DFT results

## barium magnesium indium germanide BaMgIn2Ge (space group Imm2)
r2SCAN meta-GGA results
principal component of the electric field gradient at the barium site: 4.88 ×10²¹ V/m²
η of the EFG at Ba: 0.43
Ba NQCC (absolute value): 27.8 MHz
position of the highest-frequency peak in the barium NQR spectrum: 14.3 MHz
principal component of the electric field gradient at the magnesium site: -0.83 ×10²¹ V/m²
η of the EFG at Mg: 0.18

## strontium scandium phosphide Sr3ScP3 (space group P2_1/c)
r²SCAN+rVV10 results
principal component of the electric field gradient at the scandium site: 2.89 ×10²¹ V/m²
η of the EFG at Sc: 0.05
Sc NQCC (absolute value): 15.4 MHz
position of the highest-frequency peak in the scandium NQR spectrum: 3.29 MHz

## ZnFeGe2O6 (space group C2/c)
r²SCAN+U results
principal component of the electric field gradient at the germanium site: -9.63 ×10²¹ V/m²
η of the EFG at Ge: 0.38
Ge NQCC (absolute value): 45.6 MHz
position of the highest-frequency peak in the germanium NQR spectrum: 7.52 MHz

## Zn2SnSiN4 (space group Pmn2_1)
r2SCAN meta-GGA results
principal component of the electric field gradient at the zinc site: -2.18 ×10²¹ V/m²
η of the EFG at Zn: 0.89
Zn NQCC (absolute value): 6.44 MHz
position of the highest-frequency peak in the zinc NQR spectrum: 1.73 MHz
principal component of the electric field gradient at the tin site: 5.39 ×10²¹ V/m²
η of the EFG at Sn: 0.22